DFT results

Ba2RuH6 (Fm-3m) / DFT-HSE06 / computed least direct gap: 3.46 eV